{"formula": "Si(100)-(2×1), with one F on each dimer atom", "case": "recoil ejection of F from the surface, kick along the outward normal to the F atom, which has 1 F-Si bond to the surface and is outermost, 1.18 nm² cell at 0 K", "xc": "RPBE on r2SCAN geometries", "remark": "the same calculation in r2SCAN missed its lab check on differences between elements' cohesive energies", "unrelaxed binding energy of F (cost of removal as a neutral atom, all atoms fixed) [eV]": 5.50}